Computed values

Q: What does ωB97M-V/SMD//B3LYP-D4 with no outer waters give for [Sc(C2H5NO2)(OH)(H2O)4]²⁺ dissolved in water (pentagonal bipyramidal, singlet, ligand bound by 2 carboxyl O, protonated at amine N; ligand, in any protonation state: glycinate)?
A: The lowest Wiberg bond order from Sc to the ligand's carboxyl O is 0.29, the highest Wiberg bond order from Sc to the ligand's carboxyl O is 0.30, the Wiberg bond order from Sc to hydroxide is 0.87, the lowest Wiberg bond order from Sc to water is 0.28 and the highest Wiberg bond order from Sc to water is 0.33.